r2SCAN meta-GGA gives ZrTa2MoSi8 in C222, No. 21 (remark: doubtful: it includes the strain energy of another functional's geometry) an E_f of -0.40 eV/atom.

r2SCAN meta-GGA gives TiZr2Se6 in Immm, No. 71 (remark: doubtful: it includes the strain energy of another functional's geometry) an E_f of -1.08 eV/atom.

DFT-LDA gives Ti3CN2 in C2/c, No. 15 (remark: doubtful: it includes the strain energy of another functional's geometry) an E_f of -1.75 eV/atom.

SCAN predicts that GeBi2Se2Te2 in Imm2, No. 44 (remark: doubtful: it includes the strain energy of another functional's geometry) has an E_f of -0.08 eV/atom.